| Formula | Case | Functional | Remark | N↑ − N↓ in the atom's Voronoi cell [electrons] |
|---|---|---|---|---|
| diamond cubic Si | Tl<sub>Si</sub>, charge 0, spin 1/2, about C3v symmetry, nucleus: Si with 3 Si at 2.32 to 2.35 Å and 1 Tl at 2.53 Å, 4.14 Å from the atom with the most spin, mean of 3 alike | DD-PBE0 on HSE06 geometries | probably depends on the cell's size | 0.022 |